First-principles data

With DFT-r2SCAN, we obtain for SiC (F-43m) (under a constant hydrostatic pressure of 8 GPa, in tension along [100], other stresses relaxed, stress and strain counted from the hydrostatic state) an interatomic distance of the most elongated Si-C neighbor pair at 27.5% strain in tension of 2.019 Å, an interatomic distance of the most elongated Si-C neighbor pair at 30% strain in tension of 2.039 Å, an interatomic distance of the most elongated Si-C neighbor pair at 32.5% strain in tension of 2.060 Å, an interatomic distance of the most elongated Si-C neighbor pair at 35% strain in tension of 2.076 Å, an interatomic distance of the most elongated Si-C neighbor pair at 37.5% strain in tension of 2.092 Å and an interatomic distance of the most elongated Si-C neighbor pair at 40% strain in tension of 2.104 Å.